With transition-state theory on optB88-vdW//r2SCAN+rVV10, we obtain for Mo(CO)6 adsorbed on (2×1)-O/W(110) with 1/2 ML of O at 3-fold sites (lateral cell area: 1.13 nm²) (remark: not checked against measurements; a bond of the adsorbed molecule is much longer than in the gas) a Arrhenius activation energy of molecular desorption (250 °C) of 0.70 eV, a log10 of the rate constant of molecular desorption in s⁻¹ (150 °C) of 10.5 and a log10 of the rate constant of molecular desorption in s⁻¹ (250 °C) of 12.1. Calculations on diethylzinc adsorbed on a full inhibitor layer of butanethiol (bound by BuSH + OH* → C4H9S* + H2O; 3.3 per nm²), less one molecule per cell, on amorphous HfO<sub>2</sub> with 6.7 OH/nm² (lateral cell area: 1.19 nm²) with transition-state theory on rev-vdW-DF2//r2SCAN+rVV10 (remark: not checked against measurements; one patch of a glass that a learned potential made; with estimated vibrations) yield a Arrhenius activation energy of molecular desorption (250 °C) of 0.44 eV, a log10 of the rate constant of molecular desorption in s⁻¹ (150 °C) of 11.8 and a log10 of the rate constant of molecular desorption in s⁻¹ (250 °C) of 12.8. Calculations on diethylzinc adsorbed on a full inhibitor layer of aniline (bound by aniline + OH* → C6H6N* + H2O; 4.5 per nm²), less one molecule per cell, on amorphous Al<sub>2</sub>O<sub>3</sub> with 7.2 OH/nm² (lateral cell area: 1.11 nm²) with transition-state theory on ωB97M-V//r2SCAN+rVV10 (remark: not checked against measurements; crowded by its periodic images; one patch of a glass that a learned potential made; the slab has a lower form; with estimated vibrations) yield a Arrhenius activation energy of molecular desorption (250 °C) of 0.56 eV, a log10 of the rate constant of molecular desorption in s⁻¹ (150 °C) of 10.3, a log10 of the rate constant of molecular desorption in s⁻¹ (250 °C) of 11.6 and a log10 of the rate constant of molecular desorption in s⁻¹ (350 °C) of 12.5. With transition-state theory on optB88-vdW//r2SCAN+rVV10, we obtain for dicobalt hexacarbonyl tert-butylacetylene adsorbed on a full inhibitor layer of (dimethylamino)trimethylsilane (bound by SiMe3(NMe2) + H* → SiC3H9* + C2H7N; 2.8 per nm²), less one molecule per cell, on amorphous SiO<sub>2</sub> with 4.1 OH/nm² (lateral cell area: 1.45 nm²) (remark: not checked against measurements; one patch of a glass that a learned potential made; the slab has a lower form; with estimated vibrations) a Arrhenius activation energy of molecular desorption (250 °C) of 1.07 eV, a log10 of the rate constant of molecular desorption in s⁻¹ (150 °C) of 6.1, a log10 of the rate constant of molecular desorption in s⁻¹ (250 °C) of 8.6 and a log10 of the rate constant of molecular desorption in s⁻¹ (350 °C) of 10.2. Calculations on MoCl5 adsorbed on a full inhibitor layer of phenylphosphonic acid (bound by PhPO3H2 → PC6H6O3* + ½ H2; 2.0 per nm²), less one molecule per cell, on clean (110) surface of molybdenum (lateral cell area: 1.54 nm²) with transition-state theory on optB88-vdW//r2SCAN+rVV10 (remark: not checked against measurements; with estimated vibrations) yield a Arrhenius activation energy of molecular desorption (400 °C) of 6.44 eV, a log10 of the rate constant of molecular desorption in s⁻¹ (250 °C) of -44.0, a log10 of the rate constant of molecular desorption in s⁻¹ (400 °C) of -30.2 and a log10 of the rate constant of molecular desorption in s⁻¹ (550 °C) of -21.4. With transition-state theory on optB88-vdW//r2SCAN+rVV10, we obtain for bis(cyclopentadienyl)nickel adsorbed on a full inhibitor layer of aniline (bound by aniline → C6H6N* + ½ H2; 4.5 per nm²), less one molecule per cell, on pristine TiN(100) (lateral cell area: 1.78 nm²) (remark: not checked against measurements; with estimated vibrations) a Arrhenius activation energy of molecular desorption (250 °C) of 0.74 eV, a log10 of the rate constant of molecular desorption in s⁻¹ (150 °C) of 7.9, a log10 of the rate constant of molecular desorption in s⁻¹ (250 °C) of 9.6 and a log10 of the rate constant of molecular desorption in s⁻¹ (350 °C) of 10.7. Calculations on MoCl5 adsorbed on a full inhibitor layer of (dimethylamino)trimethylsilane (bound by SiMe3(NMe2) → SiC5H14N* + ½ H2; 2.2 per nm²), less one molecule per cell, on clean (10-10) surface of ruthenium (lateral cell area: 0.92 nm²) with transition-state theory on optB88-vdW//r2SCAN+rVV10 (remark: not checked against measurements; its electronic state is in doubt; r2SCAN+rVV10's magnetism here may be an artefact; the inhibitors move aside, over an unknown barrier; with estimated vibrations) yield a Arrhenius activation energy of molecular desorption (400 °C) of 5.74 eV, a log10 of the rate constant of molecular desorption in s⁻¹ (250 °C) of -36.2, a log10 of the rate constant of molecular desorption in s⁻¹ (400 °C) of -23.9 and a log10 of the rate constant of molecular desorption in s⁻¹ (550 °C) of -16.1. Calculations on HfCl4 adsorbed on a full inhibitor layer of (dimethylamino)trimethylsilane (bound by SiMe3(NMe2) → SiC5H14N* + ½ H2; 1.9 per nm²) on bare Cu(110) (1.08 nm² cell) with transition-state theory on rev-vdW-DF2//r2SCAN+rVV10 (remark: not checked against measurements; with estimated vibrations) yield a Arrhenius activation energy of molecular desorption (250 °C) of 0.71 eV, a log10 of the rate constant of molecular desorption in s⁻¹ (150 °C) of 8.8, a log10 of the rate constant of molecular desorption in s⁻¹ (250 °C) of 10.4 and a log10 of the rate constant of molecular desorption in s⁻¹ (350 °C) of 11.5. With transition-state theory on r2SCAN+rVV10, we obtain for tricarbonyl(cycloheptatriene)molybdenum adsorbed on clean distorted cubic-phase TaN(100) (lateral cell area: 1.54 nm²) (remark: not checked against measurements; a structure isn't fully relaxed; its electronic state is in doubt; the adsorbed molecule has a nearly broken bond; the ideal slab's distortion is peculiar to this cell) a Arrhenius activation energy of molecular desorption (250 °C) of 3.84 eV, a log10 of the prefactor of molecular desorption in s⁻¹ (250 °C) of 21.0, a log10 of the rate constant of molecular desorption in s⁻¹ (150 °C) of -24.7, a log10 of the rate constant of molecular desorption in s⁻¹ (250 °C) of -16.0, a log10 of the rate constant of molecular desorption in s⁻¹ (350 °C) of -10.0 and a log10 of the rate constant of molecular desorption in s⁻¹ (450 °C) of -5.8.